Calculated properties

rev-vdW-DF2//r²SCAN+rVV10 gives the etch step HBr(g) → Br (on 1 Zr) + H (on 1 O), with the surface's Zr-F and Zr-F formed, and O-Zr and Zr-F parted (HBr splitting its H-Br bond, starting over Zr and O) on fluorinated monoclinic ZrO2(-111), with 18.0 F per nm² (1.33 nm² cell) (remark: not checked against measurements; a higher saddle may lie on the way; a lower path may exist; the saddle covers only a later part of the step; the surface is metastable, as it has a lower form) an activation energy Ea with respect to the adsorbed reactant state of 0.94 eV, a transition-state energy relative to the separated reactants of 0.65 eV and an overall activation barrier ΔE‡ (largest uphill difference between any state and a subsequent one) of 0.94 eV.

HSE06-D3(BJ)//r²SCAN+rVV10 with a CCSD(T) cluster correction gives the reaction O-H* + SiMe2Cl2 → O-SiMe2Cl* + HCl (first ligand exchange) on α-cristobalite SiO₂(101) surface with 4.9 single silanol groups/nm² (lateral cell size 1.63 nm²) (remark: r2SCAN+rVV10 missed its lab check on barriers) a reaction barrier with respect to the adsorbed initial state of 0.98 eV, a transition-state energy relative to the separated reactants of 0.37 eV, a reverse energy barrier from the product state before desorption of 1.10 eV and an overall energy barrier including desorption (largest rise from any state to a subsequent one) of 0.98 eV.

RPBE//r²SCAN+rVV10 predicts that the etch step (*N)2SiF2 + HF(g) + H2O(g) → (*N)SiF3 + *NH + H2O(g) (HF breaking the Si-N back bond, with H2O as the proton's relay; once the site has reacted with 1 HF; the site also has a dative bond to *NH2) on β-Si₃N₄ (0001) slab with 6.0 surface NH₂ and 6.0 surface NH per square nanometer (A = 1.50 nm² per surface cell) (remark: r2SCAN+rVV10 missed its lab check on barriers; a higher saddle may lie on the way; a lower path may exist) has an energy barrier from the adsorbed state of 1.58 eV, a transition-state energy relative to the separated reactants of 1.03 eV and a transition-state energy relative to the adsorbed products of 0.80 eV.

PBE0-D3(BJ) on r²SCAN+rVV10 geometries gives the reaction Si-O + HF → Si-F + H-O of one molecule with one Si-O bond in a-Y₂Si₂O₇ (attack on Si bonded to 4 O, cleaving one typical 1.64 Å bond to O that bridges 2 Si at 134°) (remark: barely checked against measurements; a learned potential made the glass; other bonds change too; probably about 0.2 eV too low, to judge by coupled cluster on molecules; the search is unsure in glasses with a metal; includes the molecule's move from another atom, where it may react more easily; leaves out any barrier to the bond's final parting) an E_act with respect to the molecule's most favorable state next to the bond of 0.22 eV.

ωB97M-V//r²SCAN+rVV10 gives the ligand transfer F* + AlCl(CH3)2 → CH3* + AlFCl(CH3), which hands CH3 to a top Al atom (originally bonded to 2 O and 2 F; already with 2 CH3 in place of as many F) on α-Al₂O₃(0001) slab with a fluorinated surface holding 10.2 F per nm² (A = 1.37 nm² per surface cell) (remark: r2SCAN+rVV10 missed its lab check on barriers; a lower path may exist; the barrier may be largely the molecule's release from another site; the starting surface has a lower form) an energy barrier from the adsorbed state of 2.68 eV, a transition-state energy relative to the separated reactants of 1.12 eV and a transition-state energy relative to the adsorbed products of 0.45 eV.

r²SCAN+rVV10 gives the reaction AlCl3(g) → AlCl2* + Cl* (dissociative adsorption) at the two atoms of one dimer (bare Si and bare Si) on otherwise H-covered 2×1 surface of 3C-SiC(001) (lateral cell area of 1.52 nm²) (remark: this method missed its lab check on barriers; a higher saddle may lie on the way; the saddle covers only a later part of the step) a forward barrier from the beginning of the reaction path of 0.04 eV and a transition-state energy relative to the separated reactants of -2.77 eV.

RPBE//r²SCAN+rVV10 predicts that the reaction SH* → S* + H* (decomposition of an adsorbed fragment; the group's H moves to a surface P atom that is three or more bonds from its site, and its S atom bonds to a surface Ga atom that is two bonds from its site) at two bonded surface atoms (Ga-SH and P-H) on otherwise bare GaP(110) surface (lateral cell size 1.25 nm²) (remark: r2SCAN+rVV10 missed its lab check on barriers) has a forward activation energy Ea (from the initial state) of 0.75 eV and a reverse barrier, transition-state energy minus that of an intermediate of 0.02 eV.

RPBE//r²SCAN+rVV10 predicts that the etch step (*Ge)GeBr3 + Br(g) → *Ge• + GeBr4(g) (Br• breaking the last Ge-Ge back bond; once the site has reacted with 2 HBr) on Ge(100)-(2×1) surface with every surface dimer terminated by one H per atom (A = 1.28 nm² per surface cell) (remark: r2SCAN+rVV10 missed its lab check on barriers; a barrierless path may exist; its electronic state is in doubt; semilocal DFT tends to lower or remove radicals' barriers) has a barrier height measured from the initial state of the reaction path of 0.14 eV and a transition-state energy relative to the adsorbed products of 1.50 eV.